Calculated properties

| Compound | Symmetry | Method | DOS effective mass m*_DOS (holes) [m0] | VB effective density of states at 300 K [cm⁻³] | Splitting of the top two valence bands [eV] |
|---|---|---|---|---|---|
| PbS | Pnma, #62 | r²SCAN+rVV10 | 0.73 | 1.6e+19 | 0.12 |